HfO<sub>2</sub>(001) (monoclinic, clean surface), Si atom (in SiH3; bonded to 3 H, and to O of the surface) of reacted SiH4 (split into SiH3 (on Hf and O) and H (on Hf)), coverage 0.95 per nm² by HSE06 ΔSCF on r2SCAN+rVV10 geometries (remark: not checked against measurements; the surface is metastable, as it has a lower form; other products may be lower) => E<sub>B</sub>(Si 2p3/2) − E<sub>B</sub>(Si 2p3/2 of Si bonded to 4 H in gas-phase SiH<sub>4</sub>) 0.52 eV
sphalerite-type GaN with Mg and Hf occupying 4.17% and 4.17% of the cation sublattice, respectively, stress-free, one quasi-random Ga44Mg2Hf2N48 cell by r2SCAN+rVV10 => average QTAIM atomic charge of Ga 1.65 e, average QTAIM atomic charge of Hf 2.32 e, average QTAIM atomic charge of Mg 1.69 e, average QTAIM atomic charge of N -1.68 e
Sc + Te system (two neutral atoms in free space), lowest electronic state found, classical scattering by the repulsive part of the potential, Sc striking Te at rest, by laboratory energy by scalar-relativistic r2SCAN (remark: not checked against measurements) => S<sub>n</sub> at 135 eV 252 eV Å², S<sub>n</sub> at 406 eV 453 eV Å², S<sub>n</sub> at 1352 eV 761 eV Å², S<sub>n</sub> at 4057 eV 1150 eV Å²
amorphous InGaZnO<sub>4</sub>, O atom (neighbours Ga at 1.84 Å (which has 4 O), Zn at 2.03 Å (4 O), Ga at 2.11 Å (6 O), Zn at 2.26 Å (5 O); 2.31 Å from the defect) at interstitial H (charge 0; as H on metal; nearest metals Zn at 1.8 Å, Ga at 2.5 Å, Ga at 2.6 Å, Ga at 2.8 Å and Zn at 2.9 Å) by HSE06 on r2SCAN geometries (remark: a learned potential made the glass; the structure isn't a minimum in HSE06; this form is never the stable one in HSE06) => s-orbital spin population in the atom's PAW sphere 0.005 electrons, p contribution to the atom's net spin in its projector augmented-wave (PAW) sphere 0.111 electrons
bare W(110), reaction Mo(cht)(CO)3 → Mo(cht)(CO)2* + CO* (Mo(cht)(CO)3 = tricarbonyl(cycloheptatriene)molybdenum) at a full inhibitor layer of acetylacetone (enol) (bound by Hacac → C5H7O2* + ½ H2; 2.7 per nm²), 1.48 nm² cell by r2SCAN+rVV10 (remark: not checked against measurements; from a constrained structure, not a true saddle; other bonds change too; the top may be a constrained point on the way into the layer) => TS energy relative to separated reactants 1.32 eV, ΔE<sub>TS</sub> = E<sub>TS</sub>(with inhibitor) − E<sub>TS</sub>(without inhibitor), best site on each surface 7.39 eV
adsorbed CH<sub>2</sub>CO on Mo(321) by rev-vdW-DF2 (remark: this method missed its lab check) => ΔE<sub>ads</sub> (negative for stable adsorption) -3.00 eV, formation energy referenced to gas-phase CH<sub>4</sub>, H<sub>2</sub>O and H<sub>2</sub> 0.86 eV
a free-standing (001) film of 5 cation layers cut from rutile (P42/mnm) TiO2, bare by one-shot HSE06 on r2SCAN+rVV10 orbitals and geometries (remark: this method missed its lab check; the k-mesh can miss a band edge) => depth of the bulk valence band maximum below the average of the two surface vacuum levels 6.34 eV
reaction Rh(acac)(cod)* → Rh(acac)* + cod* on Rh(211), acac: acetylacetonate, cod: 1,5-cyclooctadiene by r2SCAN+rVV10//rev-vdW-DF2 (remark: the same calculation in rev-vdW-DF2 missed its lab check; only an estimate, as no saddle converged; the slab's lower magnetic state isn't used) => activation energy from the adsorbed reactant 1.32 eV, saddle-point energy with respect to the gaseous reactant -2.30 eV
dissociative electron capture by gaseous WF<sub>3</sub>Cl<sub>2</sub> to give WF<sub>3</sub>Cl⁻ and atomic chlorine by CCSD(T)//ωB97X-D3(BJ) (remark: not checked against measurements) => thermochemical threshold E<sub>th</sub>(0 K) 0.88 eV
wurtzite GaN with Y on 33.3% of the cation sites, (0001) film at -3% biaxial strain, one quasi-random Ga32Y16N48 cell by r2SCAN+rVV10 => average Z*<sub>Born</sub>(Ga) for directions perpendicular to c 2.66 e, average Born effective charge of Ga along the c axis 2.79 e, average Z*<sub>Born</sub>(Y) for directions perpendicular to c 3.28 e, average Born effective charge of Y along the c axis 3.38 e, average Z*<sub>Born</sub>(N) for directions perpendicular to c -2.87 e, average Born effective charge of N along the c axis -2.98 e
amorphous oxide with a metal composition of In:Ga:Zn = 1:3:6, O atom (neighbours Ga at 1.87 Å (which has 4 O), Zn at 1.97 Å (4 O), Zn at 1.97 Å (4 O), Zn at 2.25 Å (5 O)), defect-free, quenched sample 2 by r²SCAN (remark: not checked against measurements; a learned potential made the glass) => initial-state O 1s binding energy relative to the average for oxygen in the defect-free film -0.16 eV
alpha-quartz silica, phosphorus–hydrogen complex (P<sub>Si</sub>–H<sub>i</sub>), charge +1, spin 1/2, about C1 symmetry, nucleus: O with 2 Si at 1.62 Å, 3.22 Å from the atom with the most spin by r2SCAN on HSE06 geometries (remark: this charge is never the stable one) => eQV_zz/h at the ¹⁷O nucleus -5.01 MHz, Voronoi spin population of the atom 0.018 electrons
monoclinic HfO<sub>2</sub>(001) film on an amorphous SiO<sub>2</sub> substrate, O atom (bonded to 1 Si at 1.67 Å and 2 Hf at 2.10 to 2.11 Å; 2.3 Å from the defect's centre; 0.3 Å into the monoclinic HfO2 from the interface) at an O vacancy (charge +1; spin moment 1 μB; 2.6 Å into the monoclinic HfO2 from the interface) in a stack by PBEsol ΔSCF on HSE06 geometries (remark: atoms' shifts narrowly missed their lab check; one small model of the interface) => initial-state term of ΔE<sub>B</sub>(O 1s) relative to the mean E<sub>B</sub> inside defect-free monoclinic HfO<sub>2</sub> 0.50 eV, O 1s core-level shift due to final-state effects, taking as reference the mean line inside the defect-free monoclinic HfO<sub>2</sub> layer 0.53 eV
single Sn atom on freestanding pristine monolayer 1H-TaS<sub>2</sub> by rev-vdW-DF2 (remark: not checked against measurements) => energy barrier for passing through the monolayer from the landing site 5.87 eV
reaction Ru(PhEt)(chd)* + O* → Ru(chd)* + cyclo[C(CH2CH3)(O)CHCHCHCHCH]* on Ru(0001) precovered with 7.5 O per nm², 1.59 nm² cell, PhEt: ethylbenzene, chd: 1,3-cyclohexadiene by optB88-vdW//rev-vdW-DF2 (remark: the same calculation in rev-vdW-DF2 missed its lab check on clean surfaces' barriers; the clean surface's value is doubtful; only an estimate, as no saddle converged; the clean surface's cell may differ in width; it binds differently on the clean surface) => transition-state destabilisation relative to the clean surface, both energies referenced to the gas (positive = less stable) 0.79 eV
MgO (Fm-3m), N migration by the interstitial mechanism, path: the lowest for long-range travel, charge -1 by r²SCAN (remark: not checked against measurements) => migration energy barrier 1.27 eV
Al5Mo (R-3c), (11-20) top surface, current along [1-100], single crystal with fully diffuse surfaces by r2SCAN + a Boltzmann size-effect model (remark: not checked against measurements; its bulk resistivity comes from a calculation that missed its lab check) => 295 K resistivity of a 5 nm-thick film 40.7 uOhm cm, 295 K resistivity of a 10 nm-thick film 31.1 uOhm cm, 295 K resistivity of a 20 nm-thick film 25.8 uOhm cm
P63mc phase of ZnO incorporating 1.2×10²¹ Be atoms per cm³ in place of 2.78% of its Zn atoms, periodic array of neutral dopants, at the undoped r2SCAN lattice, no spin-orbit coupling by HSE06 on r2SCAN geometries (remark: not checked against measurements) => doped-to-undoped conduction band velocity ratio at the filling level for one electron per dopant, corrected for supercell band folding 0.99, spectral weight of the unfolded conduction band at the level corresponding to one electron per dopant 98 %, projection of the conduction band onto Be atoms at the Fermi energy for one electron per dopant atom 0.5 %, projection of the pristine host conduction band onto the atom the dopant replaces, at the Fermi energy assuming one electron per dopant 1.3 %
SiO<sub>2</sub> on biaxially strained Si<sub>0.5</sub>Ge<sub>0.5</sub>(001) (in-plane lattice constant of Si), Si dangling bond (backed by two Si and one Ge, a centre of the Pb family) near the interface, 0.9 Å into the Si0.5Ge0.5 from interface 1, total charge +1, reaction: Si-H + H on an anion → bare Si + H2 by r2SCAN + harmonic transition-state theory (remark: one path at one site in one model; a lower spin state wasn't relaxed; only H's modes are counted; no tunnelling; the same calculation in HSE06 missed its lab check) => k<sub>H</sub>/k<sub>D</sub> for the reverse reaction at 125 °C 1.9, k<sub>H</sub>/k<sub>D</sub> for the reverse reaction at 400 °C 1.9
hydroxylated m-ZrO<sub>2</sub>(-111) with 4.5 bridging OH/nm², reaction O-H* + Ru(EtCp)2 → O-Ru(EtCp)* + EtCpH (Ru(EtCp)2 = bis(ethylcyclopentadienyl)ruthenium) at a full inhibitor layer of aniline (bound by aniline + OH* → C6H6N* + H2O; 2.3 per nm²), less one molecule per cell,, 1.33 nm² cell by r2SCAN+rVV10 (remark: an unconfirmed saddle) => transition-state H–C distance (reacting atoms) 1.39 angstrom, transition-state Ru–O distance (reacting atoms) 2.12 angstrom, transition-state O–H distance (reacting atoms) 1.21 angstrom, TS Ru–C distance (reacting, shortest of 5) 2.20 angstrom, d(Ru–C)_TS, longest of 5 reacting pairs 2.75 angstrom
the reaction COOH* → CO2* + H* on Si-terminated MnP-type RhSi(011) (axes b < a < c) by harmonic transition-state theory on rev-vdW-DF2 (remark: this method missed its lab check on barriers) => log10 k<sub>f</sub>(200 °C) in s⁻¹ 6.9, log10 k<sub>f</sub>(300 °C) in s⁻¹ 7.9, log10 k<sub>f</sub>(400 °C) in s⁻¹ 8.7, 300 °C reverse rate constant per site at unit coverages, log10(k/s⁻¹) 5.0
H/NiSi<sub>2</sub>(111) (Si-terminated surface), the most weakly bound atom of an adsorbed layer of 9.8 H atoms/nm² (5 per cell), with the others left on the surface, most stable site by rev-vdW-DF2 => H height above the topmost atoms of the clean surface 0.74 angstrom, shortest H–Ni distance 1.54 angstrom, shortest H–Si distance 1.86 angstrom, d(H–H) to the nearest other atom of the adlayer 2.20 angstrom, QTAIM charge of H -0.28 e
intermediate in the aqueous cleavage of the Si-C bond of SiF3-CH3 (a cluster model of a low-k organosilicate) by F⁻, 2 further explicit waters, etchant at 1 mol/L, associative path; at this point: adduct by B3LYP-D4/C-PCM => internuclear distance of the scissile Si–C bond to the leaving group 1.861 angstrom
the gas-phase abstraction MoCl5 + CH3 → MoCl4 + CH3Cl by PW6B95-D3(BJ)//ωB97X-D3(BJ) (remark: the same calculation in ωB97M-V missed its lab check on activation energies) => Δ‡H at 298 K (triplet PES, referenced to separated reactants) -10.5 kJ/mol